Task: estimate the MACE-MPA-0 (machine-learned potential) result for orthorhombic Al4TaTi [Imma].
Answer: frequency of the lowest Γ-point optical mode (negative values denote imaginary frequencies) 83.79 cm-1

Task: estimate the MACE-MPA-0 (machine-learned potential) result for trigonal HgTe6Zn5 [P3m1].
Answer: frequency of the lowest Γ-point optical mode (negative values denote imaginary frequencies) 21.75 cm-1

Task: estimate the SevenNet-l3i5 (machine-learned potential) result for Al2AsSb [P-4m2] (+2% biaxial strain in the (001) plane).
Answer: frequency of the lowest Γ-point optical mode (negative values denote imaginary frequencies) 81.52 cm-1

Q: What does PET-MAD-S 1.6 (machine-learned potential) give for Sn2GePb [Pmm2]?
A: The frequency of the lowest Γ-point optical mode (negative values denote imaginary frequencies) is 33.79 cm-1.

Q: What does PBE give for a sheet of BrPTa?
A: The frequency of the lowest Γ-point optical mode (negative values denote imaginary frequencies) is 108.2 cm-1.

Task: estimate the PBEsol result for tetragonal Ag2Si2Sr [I4/mmm] (-1% (001) biaxial strain).
Answer: frequency of the lowest Γ-point optical mode (negative values denote imaginary frequencies) 97.87 cm-1

Task: estimate the rev-vdW-DF2 result for 1T-hafnium diselenide (-3% (0001) biaxial strain).
Answer: frequency of the lowest Γ-point optical mode (negative values denote imaginary frequencies) 95.23 cm-1

Q: What does rev-vdW-DF2 give for orthorhombic germanium monosulfide ((100) plane strained biaxially by +3.6%, remaining dimensions unchanged)?
A: The frequency of the lowest Γ-point optical mode (negative values denote imaginary frequencies) is 43.76 cm-1.